CuAu-I ordered In0.5Ga0.5As, Rh_Ga defect, net spin 1 μB at charge +1 and 2 μB at charge 0 by DD-r²SCAN (remark: the spin is unsure; such values missed their lab check) → vertical emission energy for radiative electron capture at charge state +1 0.25 eV, vertical photoionization energy for electron emission from charge state 0 0.49 eV, E_em for hole capture at q = 0 (vertical, if radiative) 0.16 eV, vertical absorption energy for exciting a valence band electron to the defect at charge +1 0.41 eV
sixth transition state in the aqueous cleavage of the Si-O bond of Si(NH2)2(OH)-OSiH3 (a cluster model of silicon oxynitride) by HF with H3PO4, 3 further explicit waters, etchant at 1 mol/L, its parts already together, associative path; at this point: Si-O breaks by B3LYP-D4/C-PCM → interatomic distance r(Si-O) for the bond to the departing group 2.631 Å, unsigned wavenumber of the imaginary mode 85 cm^-1
InGaZnO4 (R3m) containing 1.4×10²¹ cm⁻³ of Ce_Zn defects (11.1% of Zn sites), crystal with Ga and Zn in separate layers, periodic array of neutral dopants, at the undoped r2SCAN lattice, no spin-orbit coupling by LAK on r²SCAN geometries (remark: not checked against measurements) → Fermi energy measured from the bottom of the conduction band in the dopant-free host with as many added electrons and a uniform neutralizing background 1.312 eV
amorphous In-Zn oxide (In:Zn = 2:1), In atom (bonded to 6 O at 2.15 to 2.23 Å), defect-free, quenched sample 5 by r²SCAN with semicore states (remark: such values missed their lab check, which had only other elements; a learned potential made the glass; the sign means little, as η is near 1) → QCC C_Q for In-115 -158 MHz
bilayer of GaSe-type Ga2SeTe (Te-Ga-Ga-Se from the bottom) on ZrSe2 with its upper layer shifted 1/6 of the cell's long diagonal from AbC CaaC stacking, sites lettered from the bottom, anions in capitals, strained to a common lattice, AbC AbbA is at 1/3 by r²SCAN+rVV10 (remark: not checked against measurements; rough, as the gap is nearly or fully closed) → energy relative to AbC AbbA stacking 49.61 meV per unit cell, vdW gap d_vdW (atomic plane to atomic plane) 3.672 Å, potential step (top vacuum minus bottom vacuum) -171.3 mV
Ru(dmbd) adsorbed on Ru/Si-terminated CsCl-type RuSi(110) precovered with 14.4 Si per nm², 0.97 nm² cell, dmbd: 2,3-dimethylbutadiene by optB88-vdW//rev-vdW-DF2 (remark: the same calculation in rev-vdW-DF2 missed its lab check on clean surfaces) → formation energy relative to Ru(s), CH4(g) and H2(g) 3.68 eV, coverage-induced change in adsorption energy from the clean surface (positive if weaker) -1.24 eV
Mo (molybdenum) (space group #229), ordered alloy with Mn substituting for 1 of 16 Mo atoms, neutral Mo15Mn cell of symmetry Pm-3m, in tension along [100], other stresses relaxed by r2SCAN meta-GGA (remark: not checked against measurements; earlier instabilities weren't tested) → ideal tensile strength (first maximum of the true stress) 27.7 GPa, engineering tensile strain at peak stress 12.5 %, change in ideal tensile strength relative to the pure host -12.2 %
(Be, Sn)-codoped w-AlN with Be on 8.33% and Sn on 8.33% of cation sites, stress-free, one quasi-random Al40Be4Sn4N48 cell, uniform polarization reversal through the layered hexagonal structure by r2SCAN meta-GGA (remark: the same calculation in r2SCAN+rVV10 missed its lab check; real films switch at far lower fields) → forward-switching intrinsic E_c, from the steepest gradient of the energy–polarization path 27.7 MV/cm, backward intrinsic coercive field (maximum-slope estimate from the switching path) 28.7 MV/cm
diamond-cubic Ge (space group Fd-3m), C on Ge's site next to N on Ge's site, net spin 1 μB at charge -2 and 0 μB at charge -3 by HISS (remark: it has rearranged away from the named sites; one charge is never the lowest (negative U); such values missed their lab check) → energy released on relaxing charge state -2 from the equilibrium geometry of charge state -3 to its own 0.13 eV, HR factor, q = -2, starting at the q = -3 geometry 11, ħω_eff, charge state q = -2, along the -2/-3 configuration coordinate 12 meV, energy released on relaxing charge state -3 from the equilibrium geometry of charge state -2 to its own 0.14 eV, HR factor, q = -3, starting at the q = -2 geometry 11, ħω_eff, charge state q = -3, along the -2/-3 configuration coordinate 12 meV
non-crystalline Al2O3 layer over a non-crystalline SiO2 underlayer, O atom (bonded to 1 H at 1.05 Å and 2 Al at 1.77 to 1.81 Å; bonded to the added H; 0.6 Å into the amorphous Al2O3 from the interface) at an O vacancy with added H (charge +3; 0.6 Å into the amorphous Al2O3 from the interface) in a stack by PBEsol ΔSCF on HSE06 geometries (remark: atoms' shifts narrowly missed their lab check; one small model of the interface; includes a wider rearrangement of the stack; atoms move off their sites; the passivant doesn't stay bonded at the defect) → core-level shift (CLS) of O 1s from its mean binding energy inside the pristine (defect-free) amorphous Al2O3 3.31 eV, oxygen 1s chemical shift excluding final-state screening, referred to the average photoemission line inside the amorphous Al2O3 film without the defect 2.96 eV, O 1s final-state shift, referenced to the mean peak position in the interior of the pristine amorphous Al2O3 0.35 eV
O-site F dopant in amorphous InGaZnO (In/Ga/Zn = 4/2/3), at an O site originally bonded to Ga at 1.89 Å, Ga at 1.92 Å, In at 2.29 Å, In at 2.30 Å by HISS (remark: a learned potential made the glass; not checked against measurements; one site in one model) → Fermi level, counted upwards from the conduction band minimum, at which the ion takes two electrons and parts into a neutral O vacancy and a distant ion (charge +1) 0.76 eV
nitrided SiO2 on the 4H-SiC{0001} faces, C atom (bonded to 4 Si at 1.86 to 2.00 Å; 2.8 Å from the defect's centre; 1.3 Å into the 4H-SiC from the interface at the Si face (0001) of 4H-SiC) at interstitial H (charge -1; 1.5 Å into the amorphous SiO2 from the interface at the Si face (0001) of 4H-SiC) in a stack by HSE06 hybrid DFT (remark: one small model of the interface; includes a wider rearrangement of the stack; atoms move off their sites) → IAO partial charge on C in the ground state -1.03 e
amorphous-phase InGaZnO4, Ga atom (bonded to 4 O; 2.04 Å from the defect) at an O vacancy (charge +2; the missing O was bonded to 1 In, 1 Ga and 2 Zn; nearest metals Zn at 1.9 Å, Ga at 2.0 Å, Zn at 2.4 Å, In at 2.5 Å and Ga at 3.2 Å) by r2SCAN meta-GGA (remark: such values missed their lab check; a learned potential made the glass) → ⁷¹Ga QCC (C_Q) 30.8 MHz, quadrupolar asymmetry parameter η_Q 0.29
formation of OOH* and H* from H2O2* on the Ir(111) slab with EtCp preadsorbed at a surface density of 1.9 nm⁻², 1.61 nm² cell by optB88-vdW//rev-vdW-DF2 (remark: the same calculation in rev-vdW-DF2 missed its lab check on clean surfaces' barriers; an adsorbed state may be short-lived) → reverse activation barrier from the separately adsorbed products 0.49 eV
MgO (100) surface, no adsorbates, reaction MgCl2(CH3CN)2* + 2 H* (on O) → Mg vacancy holding 2 H + MgCl2(CH3CN)2(g) at a top Mg atom (originally bonded to 5 O), 1.41 nm² cell by r²SCAN+rVV10 (remark: not checked against measurements; a state may be metastable) → desorption energy (E_des) of the etch product 2.59 eV
the aqueous equilibrium [RuO(OH)4] + C2H4O2 ⇌ [RuO2(C2H3O2)(OH)(H2O)] + H2O, ligand, in any protonation state: acetate by LC-ωPBE-D3(BJ)/SMD//B3LYP-D4 with no outer waters (remark: not checked against measurements, and ωB97M-V/SMD's mean absolute error on binding constants is 9.3 log units) → log K at 25 °C -1.6